DFT results

When the orthorhombic SrZnO2(001)/rhombohedral InSe(0001) interface is calculated with r²SCAN+rVV10, the work of separation is 0.457 J/m², the shortest distance across is 2.95 Å and the interface dipole is 0.00917 eV.

We ran r²SCAN+rVV10 on the cubic NaF(100)/tetragonal SnO2(100) interface and found that its work of separation is 0.736 J/m², its shortest distance across is 2.09 Å and its interface dipole is -2.71 eV.

When I4/mmm Pt2Si(101) on R-3m Bi(0001) is calculated with r²SCAN+rVV10, the work of separation is 1.35 J/m², the shortest distance across is 2.71 Å and the contact potential is 0.719 eV.

When Im-3m Nb(110) on Im-3m K(110) is calculated with r²SCAN+rVV10, the work of separation is 1.02 J/m², the shortest distance across is 3.36 Å and the contact potential is 2.32 eV.

We ran r²SCAN+rVV10 on the cubic SrTiO3(100)/cubic SnF3(100) interface and found that its work of separation is 1.22 J/m², its shortest distance across is 1.98 Å and its interface dipole is -3.24 eV.

We ran r²SCAN+rVV10 on the α-SrTa2O6(101)/rhombohedral Ba3Nb2O8(01-12) interface and found that its work of separation is 1.47 J/m², its shortest distance across is 2.00 Å and its interface dipole is 0.578 eV.

We ran r²SCAN+rVV10 on the hexagonal Cd(0001)/tetragonal SnO2(100) interface (remark: this method failed a lab check: work of separation) and found that its work of separation is 0.794 J/m².

We ran r²SCAN+rVV10 on the cubic AlP(111)B/rhombohedral YOF(0001) interface, fit 2 and found that its work of separation is 0.852 J/m², its shortest distance across is 1.74 Å and its interface dipole is 0.394 eV.

When the cubic SrTiO3(110)/cubic KHgF3(110) interface is calculated with r²SCAN+rVV10, the work of separation is 1.65 J/m², the shortest distance across is 2.02 Å and the interface dipole is 0.241 eV.

We ran r²SCAN+rVV10 on the cubic ZrIr3(100)/hexagonal AlB2(10-12) interface and found that its work of separation is 5.34 J/m², its shortest distance across is 2.04 Å and its contact potential is 0.112 eV.

When P3121 IrGe4(10-10) on P63/mmc NiSb(10-11) is calculated with r²SCAN+rVV10, the work of separation is 2.35 J/m², the shortest distance across is 2.24 Å and the contact potential is 0.207 eV.

When the orthorhombic InGaN2(100) [wurtzite (11-20)]/monoclinic V2Se9(110) interface is calculated with r²SCAN+rVV10, the work of separation is 0.984 J/m², the shortest distance across is 1.70 Å and the interface dipole is -0.316 eV.

When the tetragonal CuInS2(103)/monoclinic Ca3V2O8(201) interface is calculated with r²SCAN+rVV10, the work of separation is 1.11 J/m², the shortest distance across is 2.17 Å and the interface dipole is 1.30 eV.

When the orthorhombic LaRh(010)/cubic ErAuSn(110) interface is calculated with r²SCAN+rVV10 (remark: this method failed a lab check: work of separation), the work of separation is 1.78 J/m².

We ran r²SCAN+rVV10 on the cubic Li3Sb(111)/rhombohedral Al2O3(01-12) interface, fit 2 and found that its work of separation is 1.09 J/m², its shortest distance across is 1.85 Å and its interface dipole is -0.134 eV.

We ran r²SCAN+rVV10 on the hexagonal AlB2(0001)/hcp Os(0001) interface, fit 2 and found that its work of separation is 4.85 J/m², its shortest distance across is 2.46 Å and its contact potential is -1.09 eV.